Computed values

Formula	Symmetry	Case	Functional	Remark	Result
an O vacancy holding one H in amorphous In-Ga oxide (In:Ga = 1:5)	-	charge 0, with H bonded to Ga at 1.65 Å, In at 2.04 Å, and 2.53 Å from the nearest O	r2SCAN	a learned potential made the glass	net Bader charge of H -0.48 e
Au	Fm-3m	interstitial H, another low site, H next to 3 Au, 1.73 Å from the nearest ideal Au site	r2SCAN	-	H Bader charge 0.00 e; hydrogen atomic volume V from Bader partitioning 2.8 Å3
Al	Fm-3m	cleavage through a sheet of interstitial H in the (111) plane, 29.04 H per nm² or 2 per primitive cell of the plane, neutral cell, cut between atomic planes 2.30 Å apart, with H in the crystal before cleaving	r2SCAN	the guests by themselves already part the crystal	q_Bader(H), lower of 2 distinct values -1.03 e; q_Bader(H), higher of 2 distinct values -0.70 e; minimum H–Al separation (smallest of its 2 different values) 1.719 Å; longer of the 2 distinct H–Al nearest-neighbour distances 1.758 Å; dilation normal to the plane of the sheet 1.41 Å
an O vacancy holding one H in amorphous Ga-Zn oxide (Ga:Zn = 1:1)	-	charge 0, with H bonded to Zn at 1.69 Å, Ga at 1.70 Å, and 2.59 Å from the nearest O	r2SCAN	a learned potential made the glass	net Bader charge of H -0.47 e
V_O containing one H in amorphous In_2Ga_3Zn_1O_x	-	0 charge state, H–Ga bond length 1.57 Å, shortest H···O distance 2.49 Å	r2SCAN	a learned potential made the glass	net Bader charge of H -0.43 e
H_i in a-Ga2O3	-	0 charge state, H–Ga bond length 1.77 Å, shortest H···O distance 1.86 Å	r2SCAN	a learned potential made the glass	net Bader charge of H -0.12 e
cubic titanium carbide	#225	H_i center, H at its preferred site, with 1 C in its coordination shell	r2SCAN	-	H Bader charge -0.19 e; hydrogen atomic volume V from Bader partitioning 2.6 Å3
hydrogen substituting for oxygen (H_O) in a-InGaZnO4 at a low density of 4.75 g/cm³	-	0 charge state, H–Ga bond length 1.56 Å, shortest H···O distance 2.70 Å	r2SCAN	a learned potential made the glass	net Bader charge of H -0.39 e